First-principles data

[r2SCAN + spin-orbit coupling] LaNbO3(TeO3) (space group P-1), electrons (remark: The electrons are so heavy that they may hop rather than move in bands, which the calculation assumes): Seebeck coefficient at 300 K (doping 1e+18 per cm³) = -715 μV/K, Seebeck coefficient at 300 K (doping 1e+19 per cm³) = -517 μV/K, Seebeck coefficient at 300 K (doping 1e+20 per cm³) = -318 μV/K, Seebeck coefficient at 300 K (doping 1e+21 per cm³) = -118 μV/K
[r2SCAN + spin-orbit coupling] Ta2MgO6 (space group P321, No. 150), holes: Seebeck coefficient at 300 K (doping 1e+18 per cm³) = 775 μV/K, Seebeck coefficient at 300 K (doping 1e+19 per cm³) = 577 μV/K, Seebeck coefficient at 300 K (doping 1e+20 per cm³) = 382 μV/K, Seebeck coefficient at 300 K (doping 1e+21 per cm³) = 199 μV/K
[r2SCAN + spin-orbit coupling] In3GaF6 (space group Fmmm), holes (remark: The undoped crystal's own electrons and holes change the coefficient by 10 μV/K or more up to 10¹⁸ per cm³ at 900 K, and the second set's often at heavier doping and lower temperature too. Those values hang on the gap, and on giving electrons and holes the same relaxation time. r2SCAN usually makes a gap too narrow. HSE06 gives these bands a gap of 1.83 eV): Seebeck coefficient at 300 K (doping 1e+18 per cm³) = 570 μV/K, Seebeck coefficient at 300 K (doping 1e+19 per cm³) = 372 μV/K, Seebeck coefficient at 300 K (doping 1e+20 per cm³) = 176 μV/K, Seebeck coefficient at 300 K (doping 1e+21 per cm³) = 49 μV/K
[HSE06 + spin-orbit coupling] Rb6OBr4 (space group R-3c, No. 167), electrons: Seebeck coefficient at 300 K (doping 1e+18 per cm³) = -370 μV/K, Seebeck coefficient at 300 K (doping 1e+19 per cm³) = -183 μV/K, Seebeck coefficient at 300 K (doping 1e+20 per cm³) = -54 μV/K